First-principles data

r2SCAN run on IrMgY in P-62m, hexagonal, 193Ir Mössbauer effect finished: mean isomer shift against Ir metal = 2.11 mm/s
r2SCAN run on TiIr3Al2 in P4/mmm, 193Ir Mössbauer spectrum finished: mean isomer shift against Ir metal = 0.25 mm/s
r2SCAN run on Ir5Sc4Zr in P4/mmm, tetragonal, 193Ir Mössbauer effect finished: mean isomer shift against Ir metal = 1.23 mm/s
r2SCAN run on Ir3MgSb3V2 in Cc, monoclinic, 193Ir Mössbauer effect finished: mean isomer shift against Ir metal = 0.51 mm/s
r2SCAN run on Hf4Ir3Mo in I4/mmm, tetragonal, 193Ir Mössbauer effect finished: mean isomer shift against Ir metal = 1.30 mm/s
r2SCAN run on Ir3VW2 in Pmmm, orthorhombic, 193Ir Mössbauer effect finished: mean isomer shift against Ir metal = 0.96 mm/s
r2SCAN run on Ir3La2P4V in P-4m2, tetragonal, 193Ir Mössbauer effect finished: mean isomer shift against Ir metal = 0.15 mm/s
r2SCAN run on Hf4NiIr3 in I4/mmm, 193Ir Mössbauer spectrum finished: mean isomer shift against Ir metal = 1.89 mm/s
r2SCAN run on IrLa3Pt2 in C2/m, monoclinic, 193Ir Mössbauer effect finished: mean isomer shift against Ir metal = 2.30 mm/s
r2SCAN run on B4Ir5 in P6_3/mmc, hexagonal, 193Ir Mössbauer effect finished: mean isomer shift against Ir metal = -0.41 mm/s
r2SCAN run on AgGe3Ir4La2 in P-4m2, tetragonal, 193Ir Mössbauer effect finished: mean isomer shift against Ir metal = 0.16 mm/s
r2SCAN run on AsGe3Ir4La2 in P-4m2, tetragonal, 193Ir Mössbauer effect finished: mean isomer shift against Ir metal = -0.02 mm/s
r2SCAN run on Ir5Mg2P2Zn in P4/mbm, tetragonal, 193Ir Mössbauer effect finished: mean isomer shift against Ir metal = -0.61 mm/s
r2SCAN run on barium iridate in C2/c, monoclinic, 193Ir Mössbauer effect finished: mean isomer shift against Ir metal = -1.30 mm/s
r2SCAN run on Ir6TiZr5 in C2/m, monoclinic, 193Ir Mössbauer effect finished: mean isomer shift against Ir metal = 1.61 mm/s
r2SCAN run on Ge3Ir4La2Y in P-4m2, tetragonal, 193Ir Mössbauer effect finished: mean isomer shift against Ir metal = 0.36 mm/s
r2SCAN run on Ir3NiRh12 in P4/mmm, tetragonal, 193Ir Mössbauer effect finished: mean isomer shift against Ir metal = 0.70 mm/s
r2SCAN run on Ir3Zn in C2/m, 193Ir Mössbauer spectrum finished: mean isomer shift against Ir metal = -0.04 mm/s
r2SCAN run on Ca8InIr2 in C2, monoclinic, 193Ir Mössbauer effect finished: mean isomer shift against Ir metal = 2.24 mm/s
r2SCAN run on Ba2CuIr3Sn4 in P-4m2, tetragonal, 193Ir Mössbauer effect finished: mean isomer shift against Ir metal = 0.12 mm/s
r2SCAN run on Ca2TaIr4Ge3 in P-4m2, 193Ir Mössbauer spectrum finished: mean isomer shift against Ir metal = 0.48 mm/s
r2SCAN run on Ca2Ir3AlSi4 in P-4m2, 193Ir Mössbauer spectrum finished: mean isomer shift against Ir metal = 1.02 mm/s
r2SCAN run on CoIr8 in I4/mmm, tetragonal, 193Ir Mössbauer effect finished: mean isomer shift against Ir metal = 0.20 mm/s
r2SCAN run on AgIr3Sc4 in R-3m, rhombohedral, 193Ir Mössbauer effect finished: mean isomer shift against Ir metal = 1.55 mm/s
r2SCAN run on Ir4La9Ru2 in P-3c1, trigonal, 193Ir Mössbauer effect finished: mean isomer shift against Ir metal = 3.18 mm/s
r2SCAN run on Fe4Ir7Ni in P-3m1, trigonal, 193Ir Mössbauer effect finished: mean isomer shift against Ir metal = 0.46 mm/s
r2SCAN run on Hf2Ir3Sc in P4/mmm, tetragonal, 193Ir Mössbauer effect finished: mean isomer shift against Ir metal = 1.13 mm/s
r2SCAN run on ZrIr6Ga5 in Cmmm, 193Ir Mössbauer spectrum finished: mean isomer shift against Ir metal = -0.66 mm/s
r2SCAN run on Ir5Ti4Y in P4/mmm, tetragonal, 193Ir Mössbauer effect finished: mean isomer shift against Ir metal = 1.26 mm/s
r2SCAN run on Ir2LaSi in I4_1/amd, tetragonal, 193Ir Mössbauer effect finished: mean isomer shift against Ir metal = 1.00 mm/s
r2SCAN run on FeIr6Zn in P4/mmm, tetragonal, 193Ir Mössbauer effect finished: mean isomer shift against Ir metal = 0.19 mm/s
r2SCAN run on GaIr2SiY in P4/nmm, tetragonal, 193Ir Mössbauer effect finished: mean isomer shift against Ir metal = 0.68 mm/s